r2SCAN+rVV10 shifted to the HSE06 gap predicts that PbTl2Br4 (space group Pbam) has a n (E ∥ a, λ = 589 nm) of 2.33, a refractive index at 589 nm for light polarized along b of 2.25 and a refractive index n in the crystallographic c direction at λ = 589 nm of 2.31.

r2SCAN+rVV10 shifted to the HSE06 gap gives CdMgBaAs2 (space group P3m1) an ordinary refractive index at 589 nm of 3.60 and a refractive index n in the crystallographic c direction at λ = 589 nm of 3.65.

r2SCAN shifted to the HSE06 gap predicts that AgLi3H4 (space group Pmn2_1) has a n (E ∥ a, λ = 589 nm) of 2.09, a refractive index at 589 nm for light polarized along b of 2.10 and a refractive index n in the crystallographic c direction at λ = 589 nm of 2.16.

r2SCAN shifted to the HSE06 gap predicts that Hf15SiO32 (space group P1) has a refractive index at 589 nm for light polarized at 43° to a of 2.05, a refractive index at 589 nm at 41° to the c axis of 2.10 and a refractive index at 589 nm at 49° to the c axis of 2.11.

r2SCAN shifted to the HSE06 gap gives Eu2BaF8 (space group C2/m) a refractive index at 589 nm at 31° to the c axis of 1.51, a refractive index at 589 nm for light polarized at 20° to a of 1.53 and a refractive index at 589 nm for light polarized along b of 1.53.

r2SCAN+rVV10 shifted to the HSE06 gap gives Cs3Sn2Br7 (space group I4/mmm) an ordinary refractive index at 589 nm of 2.57 and a refractive index n in the crystallographic c direction at λ = 589 nm of 2.33.

r2SCAN shifted to the HSE06 gap with spin–orbit coupling predicts that CsAu (space group Cmcm) has a n (E ∥ a, λ = 589 nm) of 2.51, a refractive index at 589 nm for light polarized along b of 2.62 and a refractive index n in the crystallographic c direction at λ = 589 nm of 3.62.

r2SCAN+rVV10 shifted to the HSE06 gap gives Hg3GeO2F6 (space group P-3m1) an ordinary refractive index at 589 nm of 1.81 and a refractive index n in the crystallographic c direction at λ = 589 nm of 1.64.

r2SCAN+rVV10 shifted to the HSE06 gap predicts that C4H4Li2O6 (space group P2_1/c) has a refractive index at 589 nm for light polarized at 34° to a of 1.52, a refractive index at 589 nm at 35° to the c axis of 1.62 and a refractive index at 589 nm for light polarized along b of 1.69.

r2SCAN shifted to the HSE06 gap gives Sc3BiK4O8 (space group R-3m) an ordinary refractive index at 589 nm of 2.08 and a refractive index n in the crystallographic c direction at λ = 589 nm of 1.95.

r2SCAN+rVV10 shifted to the HSE06 gap gives bismuthinite (Bi2S3) (space group Pnma) a n (E ∥ a, λ = 589 nm) of 3.84, a refractive index at 589 nm for light polarized along b of 4.21 and a refractive index n in the crystallographic c direction at λ = 589 nm of 4.38.

r2SCAN+rVV10 shifted to the HSE06 gap predicts that C12H12BN8Tl (space group P-1) has a 589 nm refractive index along an indicatrix axis inclined at 53° to b of 1.80, a refractive index at 589 nm for light polarized at 30° to a of 1.82 and a refractive index at 589 nm at 21° to the c axis of 1.86.